CuMgO2 (C2/m); DFT-r2SCAN; stabilisation energy of spiral magnetic order with respect to the lowest-energy collinear order 0.2 meV per magnetic atom